Calculated properties

r2SCAN ΔSCF on r2SCAN+rVV10 geometries predicts that a surface C atom (bonded to 3 H, and to N of the adsorbate; 0.4 Å below the adsorbate-free surface's top heavy atom) beside reacted N2O (turned into CH3N2O (with CH3 from the slab, on Si)) on (101)-oriented α-cristobalite SiO2 with surface concentrations of 2.4 × 10¹⁴ OSi(CH3)3/cm² and 2.4 × 10¹⁴ OH/cm² (coverage 0.61 per nm²) (remark: its lab check passed, but had no case like this; one of several forms of this termination; other products may be lower) has an E_B(C 1s) (adsorbate-free surface E_vac = 0, calibrated to one experimental line) of 290.74 eV.